Formula, Space group, Case, Method, Remark, Result
substitutional H on an O site in amorphous indium titanium oxide (In/Ti = 5/1), -, mean across sites, HSE06 (relaxed in HSE06), "a learned potential made the glass; not checked against measurements; leaves out levels buried in the valence band, so may be too shallow; some of its traps are shallow in r2SCAN, and may ionise in a larger cell", "occupied defect-state KS energy minus CBM energy, charge -1 -1.10 eV"
4H-silicon carbide, P6_3mc, "carbon on the silicon site next to substitutional vanadium on the silicon site, 4H polytype, charge -1, spin 1, on the quasi-cubic site of Si and the quasi-cubic site of Si, about C1 symmetry, nucleus: Si with 4 C at 1.85 to 1.90 Å, 3.03 Å from the atom with the most spin", HSE06 hybrid DFT, -, spin density integrated over the atom's Voronoi cell 0.007 electrons; integrated s spin density inside the atomic PAW sphere 0.004 electrons; local p-channel spin population (PAW-sphere projection) 0.003 electrons; integrated d spin density inside the atomic PAW sphere 0.001 electrons
amorphous In-Ga-Zn-O (In:Ga:Zn = 1:4:1), -, "O atom (bonded to 2 In and 1 Ga; 2.46 Å from the defect) at interstitial H (charge -1; as H on metal; nearest metals Ga at 1.8 Å, In at 1.9 Å, Ga at 2.2 Å, Ga at 3.2 Å and Ga at 3.3 Å)", LAK on r2SCAN geometries, such values missed their lab check; a learned potential made the glass; usually not the lowest form at this charge; includes a lasting rearrangement of the glass, ¹⁷O C_Q 5.25 MHz
wurtzite-phase Al0.67Sc0.33N(0001) layer between two platinum (111) contacts held at the same potential, -, "t = 8 cation planes, chain-ordered alloy with zigzag chains of the less abundant cation, fcc Pt lattice-matched to the film by strain, abrupt single-domain model, top interface with a complete Hf layer in place of the film's outermost cations, P away from the top interface", r2SCAN+rVV10, not checked against measurements, "out-of-plane polarization Pz of the film's central structure, evaluated at zero field with the nonpolar layered hexagonal phase as the reference 101.7 μC cm⁻²; D at the film center 100.0 μC cm⁻²; perpendicular strain ε⊥ at the centre of the film, measured from bulk with the same in-plane lattice -0.2 %; average out-of-plane polar cation–anion displacement in the bulk 0.50 Å"
α-quartz silica, -, "Zr_Si–V_O pair, total magnetic moment 0 μB for q = 0 and 1 μB for q = -1", r2SCAN meta-GGA, such values missed their lab check, 0 K emission peak width (FWHM) for capture of a VBM hole by the -1 charge state 0.60 eV
amorphous In-Ga-Zn-O (In:Ga:Zn = 1:1:4), -, "Zn atom (bonded to 4 O; 3.72 Å from the defect) at interstitial H (charge -1; as H on metal; nearest metals Zn at 1.7 Å, In at 2.0 Å, Zn at 2.8 Å, In at 3.3 Å and Zn at 3.4 Å)", HSE06 on r2SCAN geometries, such values missed their lab check; a learned potential made the glass; usually not the lowest form at this charge, ⁶⁷Zn NQCC (C_Q) 47.8 MHz
one I atom replacing one Sc atom 2.6 Å under the Sc-terminated (010) face of ScSi, -, lattice constants c < a < b, r2SCAN+rVV10 on rescaled rev-vdW-DF2 geometries, the same calculation in rev-vdW-DF2 missed its lab check on pure metals, "energy to replace one scandium atom with iodine, referred to gaseous HI less half a molecule of H2 and to solid scandium 4.22 eV"
"SiOₓ glass (x = 1.75, simulated as Si40O70)", -, "reaction Si-Si + HBr → Si-Br + H-Si of one molecule with one Si-Si bond, one bond (d = 2.3 Å) picked for its low-lying product, attacked Si with 3 O and 1 Si neighbours, leaving Si with 3 O and 1 Si neighbours at 110°, 110°, 111° to the bond", r2SCAN+rVV10, this method missed its lab check on reaction energies; the glass is a bond-switching model, change in Gibbs free energy on reaction at 1 bar per gaseous species and 25 °C -0.16 eV; change in Gibbs free energy on reaction at 1 bar per gaseous species and 400 °C 0.45 eV; change in Gibbs free energy on reaction at 1 bar per gaseous species and 900 °C 1.24 eV